aqueous Si-O scission with H3PO4 as the etching species (Si(OH)3-OSi(OH)2F cluster for SiO2), associative pathway, 3 additional explicit waters, etchant concentration 1 mol/L; r2SCAN-D4/SMD//B3LYP-D4 (remark: this method missed its lab check); G_rel of the reactant complex (RC) at 25 °C, with the infinitely separated reactants set to zero: -6.7 kJ/mol; G_rel of the 1st TS (Si–O formation with 2-fold H transfer, 25 °C, separated reactants as reference): 52.2 kJ/mol; relative Gibbs energy of intermediate 1 (adduct, 25 °C, separated reactants = 0): 28.2 kJ/mol; Gibbs free energy of the second intermediate (adduct) relative to the separated reactants at 25 °C: 43.7 kJ/mol; ΔG‡ for Si-O cleavage with H transfer via TS3 measured from the separated reactants at 25 °C: 59.2 kJ/mol; Gibbs free energy of the product complex relative to the separated reactants at 25 °C: 9.8 kJ/mol